DFT (PBEsol) gives alpha-quartz GeO2 (space group P3_221, trigonal) (ε_biax = +1% in the (0001) plane) an electron band mass of 0.41 m₀.